We ran RPBE//rev-vdW-DF2 on the reaction Si2Cl6* → SiCl2SiCl3* + Cl* on Si-terminated NiSi2(111) precovered with 7.8 Cl per nm² (1.15 nm² cell) (remark: the surface itself rearranges; the layer rearranges into a higher form than its reference, and a lower one may exist; the saddle is mainly another motion than the bond's breaking; the reactant is unbound in this method, so this means little) and found that its activation barrier from the adsorbed reactant is 4.44 eV.

When the pre-reaction complex of the gas-phase protolysis Mo(CH<sub>3</sub>O)Cl<sub>3</sub> + CH<sub>3</sub>OH → Mo(CH<sub>3</sub>O)<sub>2</sub>Cl<sub>2</sub> + HCl (triplet) is calculated with ωB97X-D3(BJ), the Mo-Cl distance (bond that the reaction breaks) is 2.28 Å, the Mo-Cl Mayer bond order (bond that the reaction breaks) is 0.98, the H-O distance (bond that the reaction breaks) is 0.97 Å, the H-O Mayer bond order (bond that the reaction breaks) is 0.94, the Mo-O distance (bond that the reaction forms) is 2.24 Å and the Mo-O Mayer bond order (bond that the reaction forms) is 0.31.

We ran HSE06-D3(BJ)//r²SCAN+rVV10 with a ωB97M-V cluster correction on the etch step (*Ge)2(*SiH)Ge• + HCl(g) → (*Ge)2(*SiH)GeCl + H(g) (the dangling bond taking Cl from HCl) on (100) surface of Si<sub>0.5</sub>Ge<sub>0.5</sub> in the 2×1 reconstruction with one H at each end of every dimer (1.22 nm² cell) (remark: not checked against measurements; one random arrangement of the alloy) and found that its adsorption energy before reaction (negative if bound) is -0.19 eV, its reaction energy (from the separated reactants to the separated products) is 0.79 eV, its reaction energy (from the separated reactants to the adsorbed products, before desorption) is 0.85 eV and its desorption energy of the gaseous product is -0.06 eV.

When Be/Zr co-substituted GaN in the layered hexagonal phase, kept flat, with cation-site fractions of 25% and 25%, respectively (stress-free, one quasi-random Ga24Be12Zr12N48 cell) is calculated with r²SCAN (remark: not checked against measurements), the energy relative to the wurtzite phase is 223.4 meV per formula unit.

We ran PBEsol on HSE06 geometries on a scandium–hydrogen defect pair (Sc<sub>Mg</sub>–H<sub>i</sub>) in MgO [Fm-3m, No. 225] (charge +1, spin 1/2, about C3v symmetry, nucleus: Mg with 1 H at 1.88 Å and 6 O at 2.04 to 2.24 Å, 1.88 Å from the atom with the most spin, mean of 3 alike) (remark: this charge is never the stable one; the isotropic part lacks core polarization) and found that its isotropic ²⁵Mg hyperfine coupling a is 1.23 MHz and its axial ²⁵Mg hyperfine coupling b (A∥ = a + 2b) is -0.46 MHz.

We ran harmonic transition-state theory on r²SCAN+rVV10//rev-vdW-DF2 on the reaction Hf(CH3O)(MeCp)2(CH2)* → Hf(CH3O)(MeCp)2* + CH2* on Hf/N-terminated HfN(100) (remark: the same calculation in rev-vdW-DF2 missed its lab check on barriers; only an estimate, as no saddle converged) and found that its log10 of the forward rate constant in s⁻¹ (200 °C) is 0.2, its log10 of the forward rate constant in s⁻¹ (300 °C) is 2.7, its log10 of the forward rate constant in s⁻¹ (400 °C) is 4.4 and its log10 of the backward rate constant in s⁻¹ (300 °C, per site at unit coverages) is 5.1.

We ran transition-state theory with Eckart tunneling on ωB97M-V//ωB97X-D3(BJ) on the gas-phase ligand exchange Rh(acac)(cod) + SiH(CH3)3 → RhH(cod) + Si(CH3)3(OC(CH3)(CHC(CH3)(O))) (acac: acetylacetonate, cod: 1,5-cyclooctadiene) (remark: not checked against measurements) and found that its log10 of the rate constant in cm³ molecule⁻¹ s⁻¹ (100 °C, high-pressure limit) is -28.5, its log10 of the rate constant in cm³ molecule⁻¹ s⁻¹ (200 °C, high-pressure limit) is -25.8, its log10 of the rate constant in cm³ molecule⁻¹ s⁻¹ (300 °C, high-pressure limit) is -24.0 and its log10 of the rate constant in cm³ molecule⁻¹ s⁻¹ (400 °C, high-pressure limit) is -22.8.

We ran HSE on a rhodium dopant on an indium site (Rh<sub>In</sub>) in c-In<sub>2</sub>O<sub>3</sub> (on the In site with 6 O neighbours at a mean 2.18 Å, net spin 2 μB at charge +2 and 1 μB at charge +1) (remark: such energies were too low in their lab check) and found that its vertical emission energy if radiative (electron capture at charge +2) is 1.30 eV.

When the reaction Ru(Me-amd)* → Ru(CH3NC(CH3)NCH2)* + H* on Al/Ru-terminated RuAl(110) (Me-amd: N,N'-dimethylacetamidinate) is calculated with RPBE//rev-vdW-DF2, the activation barrier from the adsorbed reactant is 1.33 eV.

We ran r²SCAN on an O atom (bonded to 3 In and 1 Zn; 2.58 Å from the defect) at an O vacancy with one H 2.5 Å away (charge -1; as H on metal; the missing O was bonded to 3 In; the metals nearest to the vacant site are In at 1.9 Å, In at 2.2 Å, In at 2.4 Å, In at 2.5 Å and Ga at 3.6 Å) in amorphous In-Ga-Zn oxide (In:Ga:Zn = 5:1:6) (remark: such values missed their lab check; a learned potential made the glass; it may ionize in a larger cell; metals trap two of the electrons, and in HSE06 such forms are almost never as stable as charge +1; includes a lasting rearrangement of the glass) and found that its quadrupole coupling C_Q of ¹⁷O is 2.23 MHz and its field-gradient asymmetry η is 0.88.

When a hafnium–vacancy defect pair (Hf<sub>Ga</sub>–V<sub>Ga</sub>) in beta-Ga<sub>2</sub>O<sub>3</sub> [C2/m, No. 12] (on the Ga site with 4 O neighbours at a mean 1.84 Å and the Ga site with 4 O neighbours at a mean 1.84 Å, net spin 2 μB at charge +2 and 1 μB at charge +1) is calculated with HISS + one-dimensional multiphonon theory with HSE06 coupling (remark: one charge is never the lowest (negative U); the pair isn't bound at some charges; the carrier changes its orbital on the way; one vibration describes it poorly; other routes probably dominate; such values missed their lab check badly, and real capture can be far faster), the direct multiphonon capture cross-section at 300 K (electron capture at charge +2) is 9.7e-18 cm².

We ran HSE on a beryllium–phosphorus defect pair (Be<sub>Si</sub>–P<sub>Si</sub>) in 4H-SiC [P6<sub>3</sub>mc, No. 186] (4H polytype, charge 0, spin 1/2, on the hexagonal site of Si and the quasi-cubic site of Si, about C1 symmetry, nucleus: Si with 4 C at 1.86 to 1.90 Å, 1.86 Å from the atom with the most spin, the 3rd highest in isotropic coupling's size of 3 such) (remark: the isotropic part lacks core polarization) and found that its principal ²⁹Si hyperfine value (smallest in size) is 24.7 MHz, its principal ²⁹Si hyperfine value (middle in size) is 25.0 MHz and its principal ²⁹Si hyperfine value (largest in size) is 26.3 MHz.

We ran r²SCAN+rVV10 on the band of the C-O stretch of CO bonded to Co and Ir (one mode per cell) at the reacting site after the step CoCp(CO)2 → Co(C5H5)(CO)* + CO* on clean Ir(111) (1.0 nm² cell) (remark: such values missed their lab check in r2SCAN+rVV10; the product may have lower forms) and found that its harmonic wavenumber is 1837 cm-1 and its harmonic wavenumber with D in place of H is 1837 cm-1.

We ran LAK on r²SCAN geometries on an H atom (of a hydroxyl; nearest O at 0.999 and 1.55 Å; its O has Ga at 1.86 Å (which has 4 O), Ga at 1.90 Å (4 O)) at interstitial H (charge -1; as a hydroxyl; nearest metals Ga at 2.4 Å, Ga at 2.5 Å, Ga at 2.5 Å, In at 2.9 Å and Ga at 3.2 Å) in non-crystalline In-Ga oxide of metal composition In:Ga = 1:2 (remark: such values missed their lab check, which had only other elements; a learned potential made the glass; metals trap two of the electrons, and in HSE06 such forms are almost never as stable as charge +1) and found that its quadrupole coupling C_Q of ²H is 0.189 MHz and its field-gradient asymmetry η is 0.05.

We ran r²SCAN on a Ga dangling bond (backed by three N) near the interface of SiO2 on the polar faces of GaN (0.7 Å into the GaN from interface 1, the Ga face, (0001), of GaN against SiO2, total charge 0, reaction: among the atoms of Ga-H + HCl, a step that breaks Ga-H and O-H and forms Ga-Cl and H-H) (remark: one path at one site in one model; a more direct path may be much lower; only H's modes are counted; not checked against measurements) and found that its zero-point correction to the forward barrier (with hydrogen) is -0.097 eV, its zero-point correction to the forward barrier (with deuterium) is -0.069 eV, its zero-point correction to the reverse barrier (with hydrogen) is -0.037 eV, its zero-point correction to the reverse barrier (with deuterium) is -0.026 eV, its zero-point correction to the reaction energy (with hydrogen) is -0.060 eV and its zero-point correction to the reaction energy (with deuterium) is -0.042 eV.

When the (20-21)[1-210] symmetric tilt grain boundary in hcp Ru (pulled along its normal at 0 K with the lateral lattice held, 44-site bicrystal 2.7 Å across at its narrowest with boundaries 13 Å apart, 450 eV cutoff, strain counted from the clean bicrystal's length) is calculated with r²SCAN, the distance between the Ru-Ru neighbours that the load stretches most (at the highest stress) is 3.60 Å, the radius of the largest void, to the nearest nucleus (at the highest stress) is 2.1 Å and the largest lateral slip between neighbouring atoms (at the highest stress) is 0.2 Å.

We ran LAK on r²SCAN geometries on an O atom (bonded to 3 In and 1 Zn at 1.98 to 2.30 Å) (the higher in coupling of 2 such) in amorphous In-Zn oxide (In:Zn = 2:1) (defect-free, quenched sample 6) (remark: such values missed their lab check; a learned potential made the glass) and found that its quadrupole coupling C_Q of ¹⁷O is 1.91 MHz.

We ran G0W0@ωB97X-D3(BJ)//ωB97X-D3(BJ) on gaseous InCpMe2 (name: (cyclopentadienyl)dimethylindium) (remark: not checked against measurements) and found that its binding energy of occupied level 14 (counted from the highest, with levels of like energy grouped) is 26.3 eV.

We ran rev-vdW-DF2 on decomposition of SiH<sub>2</sub>I<sub>2</sub>* to SiHI<sub>2</sub>* + H* on Ru/Si-terminated RuSi(110) in the CsCl structure type, preloaded with 5.1 I/nm² (0.97 nm² cell) (remark: this method missed its lab check on clean surfaces' barriers; the layer rearranges into a higher form than its reference, and a lower one may exist) and found that its reverse activation barrier from the separately adsorbed products is 0.59 eV.

We ran HSE on a zirconium–copper defect pair (Zr<sub>Si</sub>–Cu<sub>i</sub>) in α-quartz SiO<sub>2</sub> [P3<sub>2</sub>21, No. 154] (charge +2, spin 1/2, about C1 symmetry, nucleus: O with 2 Si at 1.62 to 1.65 Å, 2.62 Å from the atom with the most spin) and found that its principal ¹⁷O hyperfine value (smallest in size) is -7.07 MHz, its principal ¹⁷O hyperfine value (middle in size) is -7.18 MHz, its principal ¹⁷O hyperfine value (largest in size) is -14.5 MHz and its core-polarization part of the isotropic ¹⁷O hyperfine coupling is 1.54 MHz.

We ran HSE06+rVV10 on r²SCAN+rVV10 geometries on one Ta atom on free-standing pristine monolayer 1H-WSe2, at 2% biaxial tension (remark: the same calculation in r2SCAN+rVV10 missed its lab check) and found that its binding energy (at its deepest site, against the free atom, positive if bound) is 5.31 eV.

We ran r²SCAN on Ti-site Ru at the coherently matched interface of TiSi<sub>2</sub>(001) (C54 structure) with SiO<sub>2</sub>(0001) (α-quartz, O termination) (substituting for Ti 1.2 Å from the interface plane, one solute atom per 0.59 nm², matched at 1:1 surface cells, rotated by 0.1°, SiO2 strained by -2.9% and -3.4%, with a the shortest axis and c the longest) (remark: not checked against measurements; an idealized interface, with no sites tried inside the SiO2) and found that its segregation energy from a substitutional site in bulk TiSi2 (negative if bound) is 0.56 eV.

We ran ωB97M-V//ωB97X-D3(BJ) on the gas-phase silylation Sc(Me-amd)Cp2 + SiH4 → Sc(Me-amd)(SiH3)Cp + CpH (Me-amd: N,N'-dimethylacetamidinate) (remark: not checked against measurements) and found that its activation enthalpy at 298 K (from separated reactants, singlet path) is 186.9 kJ/mol.

We ran RPBE//rev-vdW-DF2 on COOH/Ni<sub>2</sub>Al<sub>3</sub>(10-11) (Al-terminated) (remark: the same calculation in rev-vdW-DF2 missed its lab check) and found that its formation energy (against H2O(g), CH4(g) and H2(g)) is 1.15 eV.

We ran r²SCAN on polar orthorhombic Hf<sub>0.5</sub>Zr<sub>0.5</sub>O<sub>2</sub> (No. 29) with 3.12% of the anions replaced by N and 1.56% of the O sites vacant to balance charge ((001) film at -2% biaxial strain, one quasi-random Hf16Zr16O61N2 cell, uniform polarization reversal with the polar and spacer layers swapping roles) (remark: the same calculation in r2SCAN+rVV10 missed its lab check; real films switch at far lower fields) and found that its intrinsic coercive field from the path's steepest slope (forward) is 12.3 MV/cm and its intrinsic coercive field from the path's steepest slope (backward) is 8.7 MV/cm.

We ran GGA-PBEsol on the band of the Al-C stretch of CH3 bonded to Al and Mo (mixed with the Mo-C stretch of CH3 bonded to Al and Mo; one mode per cell) at the reacting site after the step AlMe3 → AlMe2* + Me* on clean Mo(110) (1.1 nm² cell) (remark: not checked against measurements; the product may have lower forms) and found that its infrared intensity (per cell, field normal to the surface) is 3.4 km/mol.

We ran r²SCAN on dangling bond on a germanium atom with two Ge and one O nearest neighbors, in the vicinity of the Al<sub>2</sub>O<sub>3</sub>/Ge(001) interface (0.3 Å into the Ge from interface 2, the lower (001) face of Ge against Al2O3, total charge 0, reaction: Ge• + NH3 → Ge-NH2 + H) (remark: one path at one site in one model; the bonds that change differ from those named; the released atom ends up bonded, not free; not checked against measurements) and found that its energy of the final state relative to the neutral dangling bond alone and NH3 in the gas is 0.47 eV.

We ran rev-vdW-DF2 on penetration of atomic fluorine into the silicon-terminated (112) surface of tetragonal-phase MoSi<sub>2</sub> (the most weakly bound atom of an adsorbed layer of 9.7 F atoms/nm² (8 per cell), with the others left on the surface, from its most stable site on the surface to that up to 2.15 Å deep) (remark: not checked against measurements; a whole plane shifted sideways, so it may depend on the slab's size; a lower route may have been missed) and found that its overall barrier (without zero-point energy) is 5.71 eV.

When a surface O atom (bonded to 2 Hf, and to Hf of the adsorbate; 1.4 Å below the adsorbate-free surface's top heavy atom) beside the adsorbed product of the step O-Hf(NEtMe)3* + H2O → O-Hf(NEtMe)2(OH)* + HNEtMe (earlier: Hf(NEtMe)4 binds at O-H and loses NEtMe as HNEtMe) on non-crystalline HfO<sub>2</sub> carrying 6.7 OH per nm² of surface (coverage 0.84 per nm²) is calculated with PBEsol ΔSCF on r²SCAN+rVV10 geometries (remark: its lab check passed, but had no case like this; one small patch, and a learned potential made the glass; the product may have lower forms), the core-level O 1s binding energy (from the vacuum level of the adsorbate-free surface, calibrated to one measured line) is 534.58 eV and the core-level O 1s binding-energy shift (relative to the substrate's own line) is 0.07 eV.

We ran r²SCAN on a Ga atom (bonded to 4 O; 2.99 Å from the defect) at an O vacancy holding two H (charge +2; as one H on metal and a hydroxyl; the missing O was bonded to 2 Ga and 1 Zn; nearest metals Ga at 1.8 Å, Ga at 1.9 Å, Zn at 3.2 Å, Ga at 3.4 Å and Ga at 3.5 Å) in non-crystalline Ga-Zn oxide of metal composition Ga:Zn = 2:1 (remark: not checked against measurements; a learned potential made the glass; without the cell's charged background, about 0.2 eV higher per unit of positive charge; with the core hole its sign may differ) and found that its initial-state Ga 1s binding-energy shift (relative to its element's mean in the defect-free film) is -0.27 eV and its initial-state Ga 1s binding-energy shift (relative to the same atom without the defect) is 0.00 eV.

We ran HSE on C on O's site next to interstitial H in alpha-Al2O3 [R-3c] (net spin 1 μB at charge +2 and 0 μB at charge +1, in a metastable form at charge +2) (remark: one charge is never the lowest (negative U); such values missed their lab check) and found that its relaxation energy (charge +2, from the geometry of charge +1) is 1.68 eV, its Huang Rhys factor (charge +2, from the geometry of charge +1) is 24, its effective phonon energy (charge +2, along the +2/+1 configuration coordinate) is 62 meV, its relaxation energy (charge +1, from the geometry of charge +2) is 2.01 eV, its Huang Rhys factor (charge +1, from the geometry of charge +2) is 28 and its effective phonon energy (charge +1, along the +2/+1 configuration coordinate) is 67 meV.

We ran r²SCAN+rVV10//rev-vdW-DF2 on the decomposition of SiH<sub>2</sub>I<sub>2</sub>* to SiH<sub>2</sub>I* + I* over Co/Si-terminated CoSi(100) in the presence of coadsorbed PF<sub>3</sub> (4.3 nm⁻²) (1.17 nm² cell) (remark: the same calculation in rev-vdW-DF2 missed its lab check on clean surfaces' barriers; only an estimate, as no saddle converged; the slab's lower magnetic state isn't used; it binds differently on the clean surface) and found that its energy of the transition state less that on the clean surface, both relative to the gas is 2.56 eV.